Calculated properties

Within HSE06 hybrid DFT, a V_O+2H defect near the interface of Al2O3 on In0.5Ga0.5As(001) with an As-terminated surface (interface 1 (upper In0.5Ga0.5As(001), As-terminated, against Al2O3) + 1.0 Å into a-Al2O3) (remark: one site in one model; this method missed its lab check) is found to have an isotropic 75As hyperfine parameter at the most spin-polarized atom in charge state -1 of 212.0 MHz.
Within HSE06-D3(BJ)//r²SCAN+rVV10 with a ωB97M-V cluster correction, the reaction O-H* + Ta(NtBu)(NEtMe)3 → O-Ta(NtBu)(NEtMe)2* + HNEtMe (first ligand exchange) on α-cristobalite SiO2(101) surface with 4.9 single silanol groups/nm² (slab area 1.63 nm² per cell) (remark: not checked against measurements) is found to have an energy change on reactant adsorption (adsorbed minus separated) of -1.27 eV, a reaction energy from separated reactants to separated products of -1.57 eV, an E(adsorbed products before desorption) − E(separated reactants) of -2.05 eV and a ΔE for desorption of the volatile product of 0.48 eV.
Within r²SCAN+rVV10 on r²SCAN geometries, the Sn interstitial defect in hydrogenated amorphous silicon nitride with excess Si (SiN:H, 13 at.% H) (ground-state site in each structural model, averaged over models) (remark: not checked against measurements; the glass is a bond-switching model; charge or spin leaves the guest in some cells; a charge between them is left out, as it didn't stay on the guest; inside a band) is found to have a (4+/2+) thermodynamic transition level above the valence band edge of -0.71 eV.
Within r2SCAN meta-GGA, Ru grain boundary diffusion along the Σ9 (221)[1-10] symmetric tilt boundary in fcc Ir (remark: this method missed its lab check) is found to have a relative energy of substitutional Ru, referenced to the most stable Ru state there of 0.00 eV and a relative stability of the Ru_Ir–V_Ir pair (energy above the most stable Ru state there) of 1.37 eV.
Within a mean-field microkinetic model on rev-vdW-DF2 (worse than guessing on published processes), thermal ABC-type ALD of Ti5Si3 (A = TiCl4, B = SiH4, C = H2) on Si/Ti-terminated Ti5Si3(0001) (doses: 10 Pa for 2 s then 100 Pa for 10 s then 100 Pa for 10 s, with 5 s purges) (remark: this model missed its lab check; some by-products' volatility is assumed; by-products leave only because the model's crowding weakens their binding; self-limited growth, off the film's composition) is found to have a net growth per cycle (GPC) of Si at 300 °C of 5.9 atoms/nm², a net growth per cycle (GPC) of Ti at 300 °C of 3.0 atoms/nm², a net growth per cycle (GPC) of Si at 400 °C of 5.8 atoms/nm² and a net growth per cycle (GPC) of Ti at 400 °C of 2.9 atoms/nm².
Within DFT (PBEsol), Al on Ge's site next to P on Ge's site in diamond-cubic Ge in Fd-3m (at the measured lattice, charge 0, C3v symmetry) is found to have a mean P–Ge distance over 3 neighbors of the defect P atom in a 64-site cell with one k-point of 2.406 Å and a length of the Al–P bond at the defect center in a supercell of 64 lattice sites with single-k-point sampling of 2.412 Å.
Ru_Ga in alpha-gallium mononitride (charge +2, spin 1/2, about Cs symmetry, nucleus: Ru with 4 N at 1.88 to 1.93 Å, part of the defect and with the most spin) was studied in r²SCAN on HSE06 geometries, where its Voronoi spin population of the atom equals 0.604 electrons.
Au migration by the vacancy mechanism in RuTi in Pm-3m (on Ru's site, paired with a vacancy of Ru) was studied in r2SCAN meta-GGA (remark: this method missed its lab check; an upper bound), where its diffusion activation energy at constant vacancy concentration equals 3.82 eV.